a-In-Ga-O (cation ratio In:Ga = 2:1), H atom (neighbours Ga at 1.72 Å (which has 4 O), In at 2.01 Å (4 O); nearest O at 2.48 and 2.56 Å) at an O vacancy with one H 4.4 Å away (charge +1; as H on metal; the missing O was bonded to 1 In and 2 Ga; the metals nearest to the vacant site are Ga at 2.1 Å, Ga at 2.5 Å, In at 2.7 Å, In at 3.1 Å and Ga at 3.2 Å)
functional: LAK on r2SCAN geometries
remark: such values missed their lab check, which had only other elements; a learned potential made the glass
²H quadrupolar coupling constant (C_Q): 0.060 MHz
asymmetry parameter of the nuclear quadrupole interaction: 0.17

a-In-Zn-O (cation ratio In:Zn = 1:2), H atom (neighbours Zn at 1.59 Å (which has 3 O), Zn at 1.88 Å (3 O), In at 2.17 Å (5 O); nearest O at 2.43 and 2.53 Å) at interstitial H (charge -1; as H on metal; nearest metals Zn at 1.6 Å, Zn at 1.9 Å, In at 2.2 Å, Zn at 3.0 Å and In at 3.4 Å)
functional: r²SCAN
remark: such values missed their lab check, which had only other elements; a learned potential made the glass; usually not the lowest form at this charge; the sign means little, as η is near 1
²H quadrupolar coupling constant (C_Q): -0.048 MHz
asymmetry parameter of the nuclear quadrupole interaction: 0.91